Simulation summary

We ran r²SCAN on BaGa(BO3)F2 (P6_3/m) and found that its ion-clamped dielectric constant (r²SCAN) is 2.83.
When CaZrTeO6 (P312) is calculated with r²SCAN, the ion-clamped dielectric constant (r²SCAN) is 3.56.
We ran r²SCAN on CuBC4N4 (P-43m) and found that its ion-clamped dielectric constant (r²SCAN) is 3.12.
When Na2In2GeS6 (Cc) is calculated with r²SCAN, the ion-clamped dielectric constant (r²SCAN) is 4.40.
We ran r²SCAN on Y2Hf2O5S2 (I4/mmm) and found that its ion-clamped dielectric constant (r²SCAN) is 4.79.
We ran r²SCAN on M-LiTa3O8 and found that its ion-clamped dielectric constant (r²SCAN) is 4.74.
When Cu2MgSiTeSe3 (Cm) is calculated with r²SCAN, the ion-clamped dielectric constant (r²SCAN) is 7.74.
When wurtzite MgS is calculated with r²SCAN, the ion-clamped dielectric constant (r²SCAN) is 3.76. Experimentally, MgS (rock salt, Fm-3m) has an electronic permittivity of 5.1.